DFT results

Crystal & Symmetry & Case & Method & Remark & Result \\
\hline
amorphous InGaZnO4 & - & reaction Zn-O + H2 → Zn-H + H-O of one molecule with one Zn-O bond, at one 1.99 Å bond picked as typical, with the attacked Zn bonded to 4 O, and the leaving O to 3 Zn and 1 In at angles of 107°, 108° and 126° to the bond & r2SCAN on r2SCAN+rVV10 geometries & not checked against measurements; a learned potential made the glass; the search is unsure in glasses with a metal & energy of the molecule beside the bond before it reacts (relative to the free gas and the empty glass) 0.88 eV \\
fluorinated β-Ga$_{2}$O$_{3}$(010), θ(F) = 11.6 nm⁻² & - & ligand transfer F* + Al(C2H5)3 → C2H5* + AlF(C2H5)2, which hands C2H5 to a top Ga atom (originally bonded to 3 F and 2 O), 1.37 nm² surface cell & RPBE//r2SCAN+rVV10 & r2SCAN+rVV10 missed its lab check on barriers; a more strongly bound state lies off this path; the saddle may be that of another motion; the surface is metastable, as it has a lower form & overall barrier (largest rise from any state to a later one, desorption included) 0.15 eV \\
bare Cu(111) & - & C atom (bonded to O and Co) of intact adsorbed Co(CO)3(NO), coverage 1.14 per nm² & r2SCAN on r2SCAN+rVV10 geometries & - & Bader charge of C (ground state) 1.04 e; Bader charge of C (with the core hole, counting its charge) 0.40 e; adsorbate's gain of Bader electrons with the core hole (which overstates the charge transfer) 0.91 \\
aqueous oxidation of the Si-H bond of Si-H on the dimer of a nine-atom cage cut from Si(100) and capped with H (a cluster model of silicon) by H2SO5 & - & 3 more explicit waters, c(etchant) = 1 mol/L, etchant preassembled, oxidation in one step & PBE0-D3(BJ)/SMD//B3LYP-D4 & this method missed its lab check; B3LYP-D4 and ωB97M-V disagree, so the saddle may be misplaced & Gibbs energy barrier at 25 °C (largest rise from the reactants or any minimum reached first) 100.7 kJ/mol; log10 of the Eyring rate per bond in s⁻¹ (25 °C, 1 mol/L of preassociated etchant) -4.9 \\
TiAl$_{3}$ (titanium trialuminide) & I4/mmm & vacancy-mediated Cd diffusion, substitutional on the Al site, paired with V_Al & optB86b-vdW on r2SCAN geometries & not checked against measurements; the host rearranges differently round the pair and the lone vacancy; in the lowest pair an atom of Ti has filled the Al vacancy and left its own site empty & solute-vacancy binding energy (positive if they attract) 0.26 eV \\
TiSi (titanium monosilicide) & Pnma & Co$_{Si}$ & PBEsol on r2SCAN geometries & not checked against measurements & solution energy (against bulk Co and bulk Si) 1.26 eV \\
α-cristobalite SiO$_{2}$(101) slab bearing 4.9 single silanols (≡Si-OH) per square nanometer of surface & - & band of the Si-O stretch of OH bonded to Hf and Si (one mode per cell) at the reacting site after the step O-H* + Hf(OEt)4 → O-Hf(OEt)3* + EtOH, cell area 1.6 nm² & r2SCAN+rVV10 & such values missed their lab check in r2SCAN+rVV10; the product may have lower forms & harmonic wavenumber 886 cm-1; harmonic wavenumber with D in place of H 882 cm-1 \\
surface reaction Al(N(CH$_{3}$)$_{2}$)(C5H5)(ad) → Al(N(CH$_{3}$)$_{2}$)(ad) + C5H5(ad) on Al-terminated Ni$_{2}$Al$_{3}$ (10$\bar{1}$1) & - & - & optB88-vdW//rev-vdW-DF2 & the same calculation in rev-vdW-DF2 missed its lab check & activation barrier from the adsorbed reactant 0.66 eV \\
hexagonal gallium(III) nitride & - & Li$_{Ga}$–Zn$_{Ga}$ pair, total magnetic moment 2 μB for q = -1 and 1 μB for q = -2 & DFT-HSE06 & the pair isn't bound at some charges; such values missed their lab check & effective phonon energy (charge -1, along the -1/-2 configuration coordinate) 35 meV; relaxation energy (charge -2, from the geometry of charge -1) 0.76 eV; Huang Rhys factor (charge -2, from the geometry of charge -1) 16; effective phonon energy (charge -2, along the -1/-2 configuration coordinate) 43 meV; emission width at 0 K (electron capture at charge -1) 0.45 eV \\
amorphous indium zinc oxide with an atomic In:Zn ratio of 1:5 & - & Zn atom (with a share of the trapped electrons; neighbours O at 1.91 and 2.03 Å; nearest metal Zn at 2.34 Å; 2.6 Å from the defect) at interstitial H (charge -1; as a hydroxyl; nearest metals Zn at 2.3 Å, Zn at 2.3 Å, Zn at 2.6 Å, In at 2.6 Å and In at 2.6 Å) & HSE06 on r2SCAN geometries & such values missed their lab check; a learned potential made the glass; metals trap two of the electrons, and in HSE06 such forms are almost never as stable as charge +1 & quadrupole coupling C_Q of ⁶⁷Zn 45.4 MHz; field-gradient asymmetry η 0.41 \\
aqueous cleavage of the Si-O bond of Si((CH2)3NH2)(OH)2-OSiH3 (a cluster model of a low-k film or a silane's monolayer) by acid hydrolysis with H3O⁺ & - & 3 added explicit waters, c(etchant) = 1 mol/L, along the associative path & LC-ωPBE-D3(BJ)/SMD//B3LYP-D4 & this method missed its lab check; a structure keeps a stray imaginary mode & Gibbs energy of the first transition state relative to the separated reactants (Si-O forms, 25 °C) 23.7 kJ/mol \\
NiSi$_{2}$ (nickel disilicide) & Fm$\bar{3}$m & randomly distributed W_Ni substitutional defects, 12.1 defects per 100 lattice sites, i.e. 36% of the Ni sublattice & DFT-PBEsol & many defects may have changed form on relaxing; a cell changed shape, which a film might not allow; not fully relaxed & typical distance from W to the nearest W 3.23 Å; typical distance from W to the nearest Ni 3.86 Å; typical distance from W to the nearest Si 2.43 Å; typical distance from Ni to the nearest Ni 3.61 Å; typical distance from Ni to the nearest Si 2.27 Å; typical distance from Si to the nearest Si 2.53 Å \\
wurtzite AlN & P63mc & Li on Al's site next to S on N's site, charge +1, spin 1, about Cs symmetry & r2SCAN on HSE06 geometries & - & net spin on all the Al atoms 0.02 electrons; net spin on all the Li atoms 0.06 electrons; net spin on all the N atoms 1.79 electrons; net spin on all the S atoms 0.13 electrons \\
gas-phase proton-transfer reaction InCl$_{2}$I + HI → InClI$_{2}$ + HCl & - & - & PBE0-D3(BJ)//ωB97X-D3(BJ) & the same calculation in ωB97M-V missed its lab check on activation energies & activation enthalpy at 298 K (from separated reactants, singlet path) -28.5 kJ/mol \\
an extra Sn atom in organosilicate glass (SiCOH) with one methyl group to three Si & - & charge +1, mean over cells' lowest sites & DFT-r2SCAN & the glass is a bond-switching model & Bader charge of Sn 0.85 e; net spin moment 1 μB \\
MoP (molybdenum phosphide) & P$\bar{6}$m2 & Ni impurity, chemical potentials bounded by the elemental phases or spontaneous vacancy formation, competing compounds not considered & DFT-r2SCAN & this method missed its lab check & equilibrium activation energy of diffusion by Mo vacancies, from its most stable site (Mo-rich) 6.32 eV; equilibrium activation energy of diffusion by Mo vacancies, from its most stable site (P-rich) 4.53 eV \\